formula & symmetry & system & functional & remark & result & lab value \\
\hline
Rb$_{3}$AgSn$_{4}$ intermetallic & Pmmn & - & r2SCAN+rVV10 & - & theoretical density 4.50 g/cc; E$_{compound}$ − E$_{competing}$ phases -18 meV/atom; atomization energy per atom 2.76 eV per atom & - \\
CaNa$_{2}$SiO$_{4}$ & P2$_{1}$3 & - & r²SCAN & - & calculated bandgap 4.15 eV & - \\
thorium beryllium silicide ThBeSi & I4$_{1}$md & - & PBEsol & - & total magnetic moment per atom 0.00 μB per atom & - \\
TiCuSn intermetallic & P6$_{3}$mc & - & r²SCAN & - & atomic volume 16.8 Å³/atom & - \\
CsRb(N3)2 & P4/mcc & - & r²SCAN & - & modulus of rigidity (G) 8 GPa; modulus of elasticity 22 GPa & - \\
calcium platinum germanide Ca$_{2}$Pt$_{2}$Ge & C2/c & - & r²SCAN & - & theoretical density 8.57 g/cc; E$_{compound}$ − E$_{competing}$ phases -24 meV/atom; atomization energy per atom 4.91 eV per atom; D(E$_{F}$) 0.46 per eV per atom & - \\
holmium hafnium tantalum carbide HoHf$_{3}$TaC$_{5}$ & R3m & - & r²SCAN & - & atomic volume 12.7 Å³/atom & - \\
Ti2NH & P-421m & - & r²SCAN & - & formation enthalpy -1.18 eV per atom & - \\
chromium phosphide CrP$_{4}$ & C2/c & - & r²SCAN & - & atomic volume 15.6 Å³/atom & - \\
MgPdZn$_{2}$ intermetallic & Fm$\bar{3}$m & - & r2SCAN, from the optical spectrum & - & plasma frequency of the Drude term 8.56 eV & - \\
strontium platinum copper arsenide Sr$_{2}$PtCuAs$_{2}$ & P$\bar{6}$m2 & - & r²SCAN & - & formation enthalpy -1.05 eV per atom & - \\
MgAuGe & F-43m & - & r²SCAN & - & total magnetic moment per atom 0.00 μB per atom & - \\
calcium scandium oxide Ca$_{2}$ScO$_{3}$ & C2/m & - & r²SCAN & - & minimum plasma energy over polarizations 4.17 eV; solar-weighted absorptance of a planar surface 40 %; localised surface plasmon Q factor (−ε$_{1}$/ε$_{2}$) for 633 nm light 1.94; R(633 nm) 65 %; luminous transmittance in daylight (10 nm film) 92 %; reflectance difference between polarizations at 633 nm 20 points & - \\
LaAg$_{2}$Al$_{3}$ intermetallic & P6/mmm & - & PBE & - & total magnetic moment per atom 0.00 μB per atom & - \\
ScTeCl & Pmmn & - & r2SCAN+rVV10 & without LO-TO splitting & ω$_{max}$(Γ) 297 cm⁻¹ & - \\
CsPdH4 & P4/mmm & - & r2SCAN+rVV10 & - & spin polarization P of the electric current (P < 0 for minority spin) 0.0 %; electron group velocity at the Fermi surface 12.58 10⁵ m/s; lowest plasma frequency ω$_{p}$ along any direction 1.10 eV; resistivity–MFP product 26.7 10⁻¹⁶ Ω m²; ρλ figure of merit along the optimum axis 18.4 10⁻¹⁶ Ω m²; highest ρλ among the transport axes 295.3 10⁻¹⁶ Ω m² & - \\
ZnYAsO & P4/nmm & - & r2SCAN+rVV10 & - & min. optical phonon freq. 58 cm⁻¹; highest zone-centre vibrational frequency including the LO shift 565 cm⁻¹; total hyperbolic bandwidth 267 cm⁻¹ & - \\
ordered Ge$_{0.5}$Si$_{2.5}$P$_{2}$ & Imm2 & - & DD-r2SCANH with spin-orbit coupling & - & calculated bandgap 1.52 eV & - \\
holmium scandium arsenide Ho$_{3}$ScAs$_{4}$ & Pm$\bar{3}$m & - & PBEsol, at 300 K with vibrations & - & atomic volume at 300 K with phonon contributions (PBEsol) 22.68 Å³/atom & - \\
magnesium palladium arsenide Mg$_{4}$Pd$_{5}$As$_{4}$ & P$\bar{4}$3m & - & r²SCAN & - & formation enthalpy -0.56 eV per atom & - \\
lutetium sulfide Lu$_{2}$S$_{3}$ & Pnma & - & r²SCAN & - & high-frequency dielectric constant ε$_{∞}$ 7.55 & - \\
alpha-MnS & - & transition: Néel & r2SCAN+rVV10 fit to orders & - & molecular-field Néel point (fit to ordered spin states) 320 K; Weiss constant from a fit to ordered spin states -679 K; magnon bandwidth W from a fit to the energies of magnetic configurations 44 meV; spin-wave velocity (total-energy mapping) 19.2 km s⁻¹ & Curie-Weiss temperature -528 K (fcc magnetic ion lattice) \\
holmium zirconium nitride HoZrN$_{2}$ & R$\bar{3}$m & - & r²SCAN & - & formation enthalpy -2.01 eV per atom & - \\
lithium nickel ruthenium germanide LiNiRuGe & Pnma & - & r²SCAN & - & total magnetic moment per atom 0.00 μB per atom & - \\